First-principles data

crystal, case, theory, remark, ε_F − ε_v [eV], shift of the absorption edge to higher energy [eV], electron optical mass [m_e], ω_p (unscreened) [eV]
tetragonal SnO2 (P42/mnm) doped with 5.7×10²⁰ cm⁻³ W (2.08% of the Sn sites), "periodic dopants in the neutral charge state, lattice vectors of the r2SCAN-relaxed undoped host, spin-orbit effects omitted", r2SCAN meta-GGA, the same calculation in HSE06 missed its lab check, 2.714, 1.055, 0.351, 1.50